DFT results

According to RPBE on r2SCAN geometries, dissolved Cr in NiAl (Pm-3m) (rich limits set by the pure elements or spontaneous vacancies, ignoring other compounds) (remark: the same calculation in r2SCAN missed its lab check) has an activation energy for Al-vacancy-mediated diffusion at equilibrium under Ni-rich conditions, referenced to the most stable site of 2.78 eV and a Q (V_Al mechanism, equilibrium, Al-rich, from the most stable site) of 4.64 eV. According to RPBE on r2SCAN geometries, an extra Zn atom in amorphous Zr41Si11N48 (relaxed from the largest voids, mean over sites) (remark: not checked against measurements; a learned potential made the glass; the glass settled further at some sites) has a heat of solution relative to bulk Zn of 0.78 eV.